DFT results

DFT (PBE) run on Mg2YPO6 (space group Cc), on the lattice of Mg2YVO6 finished: mean distance to the closest neighbouring atom = 1.781 Å, mean bond length between the P site and its 6 nearest neighbours = 2.054 Å